At the r2SCAN+rVV10 level, W on Mo's site in 2H-MoTe2 [P63/mmc] shows a Bader charge on W for defect charge state q = 0 of 0.72 e.